DFT results

CaNiO2 (P4/mmm), at 4 GPa / AM05 / net magnetic moment μ: 0.13 μB per atom
FeCo4Pd2Pt3 (Pmm2), at 10 GPa / r2SCAN / net magnetic moment μ: 1.29 μB per atom
Zr3VO (Cmcm), FM / PBEsol / net magnetic moment μ: 0.28 μB per atom
ZrTaNbMoS8 (Pmm2) / TM (remark: doubtful: a missing or small moment may come from starting with too little spin, or none) / net magnetic moment μ: 0.00 μB per atom